Calculated properties

LuAl [Pbcm], axes c < a < b / DFT-r2SCAN / a 5.713 angstrom / b-axis length 11.123 angstrom / lattice constant c 5.483 angstrom